Simulation summary

formula & space group & case & functional & remark & result \\
\hline
palmierite-type Nb$_{2}$Ba$_{3}$O$_{8}$ & R$\bar{3}$m, no. 166 & hafnium at the niobium position, 1 out of 4 & GAM & - & substitution energy 1.82 eV \\
Cd$_{3}$S$_{2}$Te & P3m1, no. 156 & neutral cadmium-on-tellurium antisite, 24 atoms/cell & r²SCAN+rVV10 & doubtful & M$_{tot}$ per cell 0.000 μB \\
cubic SnO$_{2}$ & Pa$\bar{3}$, no. 205 & iridium at the tin position, 1 out of 8 & PBEsol & - & substitution energy 3.46 eV \\
Ga$_{4}$CuAg & P4/mmm, no. 123 & zinc at the silver position, 1 out of 4 & HSE12 & - & density of states within about 0.4 eV of the Fermi energy 0.237 states/eV per atom \\
NbTa$_{2}$TiC$_{4}$ (100) surface & I$\bar{4}$m2, no. 119 & 11.0 Å thin film & rev-vdW-DF2 & - & density of states within about 0.2 eV of the Fermi energy 0.425 states/eV per atom \\
MoCs$_{2}$OBr$_{5}$ (100) surface & I4mm, no. 107 & 15.0 Å thin film & PBEsol & - & surface energy per unit area 0.09 J/m^2 \\
Cd$_{3}$MgS$_{2}$Se$_{2}$ & Amm2, no. 38 & antimony at the selenium position, 1 out of 8 & DD-r²SCANH & - & computed HOMO-LUMO energy gap ΔE$_{HL}$ 0.000 eV \\
RhZrAs & P31m, no. 157 & - & PBEsol & doubtful: the average over energy may be far from the value at the Fermi level itself, and can even change the other way & density of states within about 0.4 eV of the Fermi energy 0.540 states/eV per atom \\
In$_{12}$MgCa$_{3}$ & P4/mmm, no. 123 & neutral calcium vacancy defect (site 1 of 2), 32 atoms/cell & r²SCAN-L & - & density of states within about 0.4 eV of the Fermi energy 0.505 states/eV per atom \\
MgHg2Zn2Se5 & I-4m2 & Cd substituting for Zn, 1 in 10 & DD-r²SCANH & - & computed largest gap near E$_{F}$ 1.605 eV; computed HOMO-LUMO energy gap ΔE$_{HL}$ 1.605 eV \\
AlB$_{3}$N$_{2}$P$_{2}$ & Cm, no. 8 & - & TASK & - & median photon energy hν for optical transitions 7.053 eV \\
SnBr$_{2}$ & P6$_{3}$/m, no. 176 & neutral tin-on-bromine antisite (2-fold site), 36-site supercell, μ_Sn at the Sn-rich limit & HSE06 & doubtful: it includes the strain energy of another functional's geometry & defect formation enthalpy ΔH$_{f}$ 2.18 eV \\